Crystal, Space group, Case, Theory, Mass-weighted displacement ΔQ between charge states 0 and -1 [amu^½ Å], ΔR_max between charge states 0 and -1 [Å]
β-N4Si3, P63/m, "silicon vacancy defect (Vac_Si), spin-polarized, total moment 2 μB at charge state 0 and 1 μB at charge state -1", DFT (r2SCAN), 0.94, 0.09